Calculated properties

1. CaAu3Ga2 (space group Cmmm): HSE06 density of states within about 0.4 eV of the Fermi energy 0.288 states/eV per atom, highest zone-center phonon frequency of the computed cell 228.3 cm⁻¹
2. In4PAsSb2 (space group Cm): PBEsol+D3(BJ) density of states within about 0.4 eV of the Fermi energy 0.074 states/eV per atom
3. SrCaRh4Sn4 (space group Cmmm): LDA density of states within about 0.4 eV of the Fermi energy 0.476 states/eV per atom
4. Y6AlCr2N3 (space group C2/m): HSEsol (remark: not the ground state) density of states within about 0.4 eV of the Fermi energy 0.478 states/eV per atom, spin polarization P close to the Fermi level -1.95 %, maximum local spin moment 4.393 Bohr magnetons, Y2CrN–Y2AlN mixing energy (R-3m endmembers as reference) -7.865 meV per atom